We ran r²SCAN+rVV10 on orthorhombic Ge₄SeTe₃ in Pmc2₁ (+3% biaxial strain in the (001) plane) and found that its cell parameter a is 8.498 Å, its lattice parameter b is 4.376 Å, its c-axis lattice parameter is 12.03 Å, its mass per unit volume is 5.587 g/cm³, its avg. NN distance rNN is 2.696 Å and its min. Se–1NN distance is 2.556 Å. When NbMoCu2Al4 in C2 is calculated with r²SCAN, the cell parameter a is 5.193 Å, the lattice parameter b is 15.59 Å, the c-axis lattice parameter is 8.644 Å, the mass per unit volume is 6.036 g/cm³, the avg. NN distance rNN is 2.571 Å and the cell angle beta (conventional cell) is 90.01 deg. We ran HSE06 on trigonal LaLuAl₂O₆ in P3̄m1 (at 5 GPa) and found that its cell parameter a is 3.510 Å, its c-axis lattice parameter is 11.30 Å, its mass per unit volume is 6.388 g/cm³, its avg. NN distance rNN is 1.923 Å, its min. La–1NN distance is 2.335 Å and its maximum distance from La to its first-shell neighbors is 2.335 Å. When Cu4SiGeTe6 in Cm is calculated with r²SCAN, the cell parameter a is 7.289 Å, the lattice parameter b is 12.57 Å, the c-axis lattice parameter is 7.288 Å, the mass per unit volume is 5.867 g/cm³, the avg. NN distance rNN is 2.548 Å and the cell angle beta (conventional cell) is 108.3 deg. We ran r²SCAN on orthorhombic TaNb₁₁ in Immm (-0.5% biaxial strain in the (010) plane) and found that its cell parameter a is 4.638 Å, its lattice parameter b is 9.447 Å, its c-axis lattice parameter is 9.821 Å, its mass per unit volume is 9.284 g/cm³, its avg. NN distance rNN is 2.836 Å and its min. Nb–1NN distance is 2.828 Å. We ran HSE06 on Li3ClI2 in Imm2 and found that its cell parameter a is 4.325 Å, its lattice parameter b is 13.04 Å, its c-axis lattice parameter is 6.024 Å, its mass per unit volume is 3.031 g/cm³ and its avg. NN distance rNN is 2.515 Å. We ran r²SCAN on NiAs-type aluminum phosphide in P6₃/mmc (-2.25% biaxial strain in the (11-20) plane) and found that its cell parameter a is 3.549 Å, its c-axis lattice parameter is 5.588 Å, its mass per unit volume is 3.098 g/cm³, its avg. NN distance rNN is 2.471 Å, its min. P–1NN distance is 2.471 Å and its maximum distance from P to its first-shell neighbors is 2.510 Å. In experiments on unstrained AlP (cubic, F-43m), the density is 2.4 g/cm³ (300 K). When cubic NbRuCo₄ in F4̄3m (-0.75% biaxial strain in the (111) plane) is calculated with PBEsol, the cell parameter a is 6.562 Å, the mass per unit volume is 10.10 g/cm³, the avg. NN distance rNN is 2.440 Å, the min. Co–1NN distance is 2.301 Å, the maximum distance from Co to its first-shell neighbors is 2.343 Å and the perpendicular strain ε⊥ along the (111) normal is 0.646 %.